DFT results

Formula & Theory & Remark & Result \\
\hline
a single Ta adatom on Rh(111) under 3% of biaxial tension & DFT-PBEsol & - & nearest-neighbor Rh distance at the lowest-energy site 2.33 Å; vertical distance above the outermost atom of the clean surface, at the minimum-energy site 1.61 Å; Bader charge at the preferred adsorption site 1.04 e; adatom spin moment magnitude (Hirshfeld) at the preferred adsorption site 0.00 Bohr magnetons; hcp−fcc hollow-site energy difference -0.254 eV \\
single Co adatom on Rh(1 ML, pseudomorphic)/Cu(111) & DFT-PBEsol & the added element's arrangement is assumed & closest Rh separation at the diffusion saddle point (lowest-barrier hop) 2.31 Å; transition-state height above the clean surface's topmost atom, for the lowest-barrier hop 1.82 Å; q$_{Bader}$ at the saddle point of the easiest hop 0.37 e; adatom local spin magnetic moment, magnitude, by Hirshfeld analysis at the saddle of the minimum-barrier hop 2.10 Bohr magnetons \\